Computed values

amorphous HfO2 surface with an OH density of 6.7 nm⁻² and chemisorbed O-Ru(C6H6)(chd·H)* formed when Ru(C6H6)(chd) reacts at O-H* with H transferred to the chd ligand, H2 adsorbed, 1.19 nm² cell by HSE06-D3(BJ)//r2SCAN+rVV10 (remark: not checked against measurements; one patch of a glass that a learned potential made) => molecular adsorption energy (negative if bound) -0.15 eV
bare Pt(111), tricarbonyl(trimethylenemethane)ruthenium adsorbed on a full inhibitor layer of butanal (bound by butanal → C4H7O* + ½ H2; 5.4 per nm²), less one molecule per cell,, 1.67 nm² cell by rev-vdW-DF2//r2SCAN+rVV10 (remark: not checked against measurements; the reference layer relaxed to a lower form) => molecular adsorption energy (negative if bound) -0.38 eV
Cu(111) (clean surface), tetrakis(dimethylamido)hafnium adsorbed on a full inhibitor layer of 1,3-diisopropylimidazol-2-ylidene (bound by IiPr → IiPr*; 1.3 per nm²), 1.48 nm² cell by r2SCAN+rVV10 (remark: not checked against measurements) => molecular adsorption energy (negative if bound) -0.92 eV
Co(0001) (clean surface), bis(cyclopentadienyl)cobalt adsorbed on a full inhibitor layer of acetic acid (bound by AcOH → C2H3O2* + ½ H2; 6.8 per nm²), 1.47 nm² cell by optB88-vdW//r2SCAN+rVV10 (remark: not checked against measurements; its electronic state is in doubt) => molecular adsorption energy (negative if bound) -0.43 eV